{"compound": "tetragonal Pb3 S2 Te4 Zn3", "space_group": "P4mm", "method": "vdW-DF2", "reflectance at 589 nm [%]": 48.82, "refractive index at 589 nm": 4.428, "extinction coefficient at 589 nm": 2.268, "refractive index at 193 nm": 1.069, "extinction coefficient at 193 nm": 1.715}
{"compound": "CdHgZn2Te4", "space_group": "Pm", "method": "HSE", "computed band gap [eV]": 1.26}